Within GGA-PBEsol, monteponite (CdO) (partner: SrTiO3(001)) is found to have a work of adhesion to SrTiO3(001) by PBEsol of 1.07 J/m².